Simulation summary

bare Ru(0001), bis(cyclopentadienyl)ruthenium adsorbed on a full inhibitor layer of 3-hexyne (bound by hexyne → C6H9* + ½ H2; 3.2 per nm²), 1.57 nm² cell; optB88-vdW//r²SCAN+rVV10 (remark: not checked against measurements); molecular adsorption energy (negative if bound): -0.79 eV
bare TiN(100) surface, (2,4-dimethylpentadienyl)(ethylcyclopentadienyl)ruthenium adsorbed on a full inhibitor layer of trimethoxy(propyl)silane (bound by Si(nPr)(OMe)3 → SiC5H13O2* + CH3O*; 1.7 per nm²), less one molecule per cell,, lateral cell area: 1.78 nm²; r²SCAN+rVV10 (remark: not checked against measurements; its electronic state is in doubt); molecular adsorption energy (negative if bound): -1.07 eV